Compound & Space group & Functional & Energy separation between the two highest valence bands [eV] \\
\hline
C6H4F2 & P21/c & r2SCAN+rVV10 & 0.29 \\
tetragonal K$_{5}$CuO$_{2}$Se & P4/mmm, #123 & r2SCAN+rVV10 & 0.00 \\
monoclinic C$_{17}$H$_{14}$AgClN$_{2}$O$_{5}$ & P2$_{1}$/m, #11 & r2SCAN+rVV10 & 0.09 \\
C6H8Cl2F3N3 & Cmcm & r2SCAN+rVV10 & 0.95 \\
triclinic Na$_{2}$Pd(SO$_{4}$)$_{2}$ & P-1, #2 & DFT (r2SCAN) & 0.12 \\
cubic double perovskite Cs$_{2}$AgInBr$_{6}$ & - & r2SCAN+rVV10 & 0.00 \\
monoclinic Tm$_{4}$N$_{2}$S$_{3}$ & C2/m, #12 & DFT (r2SCAN) & 0.65 \\
tetragonal CaLaAlO$_{4}$ & I4mm, #107 & DFT (r2SCAN) & 0.38 \\
BiInTe3 & P21/m & r2SCAN+rVV10 & 0.28 \\
CaCO3-IIIb & P-1 & DFT (r2SCAN) & 0.15 \\
tetragonal In$_{2}$Te$_{3}$ & I4$_{1}$md, #109 & r2SCAN+rVV10 & 0.00 \\
trigonal TlZnSbF$_{6}$ & P3, #143 & DFT (r2SCAN) & 0.26 \\
trigonal MgVAsO$_{6}$ & P-31c, #163 & DFT (r2SCAN) & 0.01 \\
CaNb2O6 & C2/m & DFT (r2SCAN) & 0.07 \\
orthorhombic Pb$_{2}$Al$_{2}$Si$_{2}$O$_{9}$ & Pbcn, #60 & DFT (r2SCAN) & 0.02 \\
orthorhombic La$_{2}$TiO$_{5}$ & - & DFT (r2SCAN) & 0.00 \\
triclinic C$_{38}$H$_{38}$O$_{2}$ & P-1, #2 & r2SCAN+rVV10 & 0.97 \\
monoclinic C$_{14}$H$_{10}$O$_{6}$U & C2/m, #12 & r2SCAN+rVV10 & 0.09 \\
rhombohedral BiInSe$_{2}$ & R3m, #160 & r2SCAN+rVV10 & 1.62 \\
triclinic Ag$_{2}$InAsS$_{4}$ & P1, #1 & DFT (r2SCAN) & 0.27 \\
hexagonal WMoTe$_{3}$Se & P-6m2, #187 & r2SCAN+rVV10 & 0.03 \\
orthorhombic Y$_{3}$GaTe$_{6}$ & Cmc2$_{1}$, #36 & r2SCAN+rVV10 & 0.14 \\
cubic ZrPtGe & F-43m, #216 & DFT (r2SCAN) & 0.00 \\
trigonal RbHgIrF$_{6}$ & P312, #149 & DFT (r2SCAN) & 0.00 \\